Task: estimate the HSE06 result for interstitial H near the interface of orthorhombic Hf0.5Zr0.5O2(100) on amorphous Al2O3 (0.2 Å into the orthorhombic Hf0.5Zr0.5O2 from interface 2, bonded to 1 O at charge +1, bonded to 1 Al at charge -1) (remark: one site in one model; a metastable level; the H stays a proton, with its electrons on the stack's own atoms; its depth differs with its charge; this method missed its lab check; includes rebonding).
Answer: vertical -1 → 0 transition level above the valence band maximum of orthorhombic Hf0.5Zr0.5O2 0.53 eV, E_rel (q: -1 → 0, after the vertical transition) 1.97 eV and mass-weighted distortion ΔQ (0/-1) 11.0 amu^½ Å